Computed values

With r2SCAN meta-GGA, we obtain for a regular Si-Si bond with added 2 H near the interface of nitrided SiO2 on Si(001) (1.2 Å on the silicon side of interface no. 1) (remark: one site in one model; a metastable level in HSE06; the same calculation in HSE06 missed its lab check) a +2/+1 CTL with respect to the VBM of Si of 0.34 eV.